Rb₃KI₄ (Cmmm) / SevenNet-0 (machine-learned potential) / E_form: -1.63 eV/atom